DFT results

Within r2SCAN+rVV10, InZr2S4 (space group P2/m) is found to have a ħω_p (intraband, unscreened) of 2.84 eV, a lowest of the three principal unscreened plasma energies of 1.47 eV, a lowest volume plasmon energy E_p of 1.13 eV, a width of the transparency window above the plasmon of 0.16 eV, a solar-weighted absorptance of an optically thick sample of 69 % and a visible light transmittance of a 10 nm film of 57 %.

Within DFT-r2SCAN, InAsO4 (space group I41/amd) is found to have a m_n* parallel to the (001) plane of 0.29 m0 and a c-axis electron effective mass of 0.22 m0.

Mg23Y6Sb (space group Fm-3m, No. 225) was studied in DFT-r2SCAN, where its formation enthalpy equals -0.18 eV per atom.

Within DFT-r2SCAN, BiPd2Sc2 (space group P4/mbm, No. 127) is found to have a 3d orbital population per Sc atom (occupied states) of 1.8, an E_F-referenced center of mass of the occupied Sc 3d partial DOS of -2.34 eV, a 4d orbital population per Pd atom (occupied states) of 9.3, an E_F-referenced center of mass of the occupied Pd 4d partial DOS of -3.58 eV, a 6s orbital population per Bi atom (occupied states) of 1.8 and an E_F-referenced center of mass of the occupied Bi 6s partial DOS of -11.40 eV.